Computed values

zinc blende gallium arsenide in F4̄3m, Wᵢ; HSE06; dNN(W–Ga) at q = +3: 2.68 Å; dNN(W–Ga) at q = +2: 2.56 Å; dNN(W–Ga) at q = +1: 2.53 Å; dNN(W–Ga) at q = 0: 2.53 Å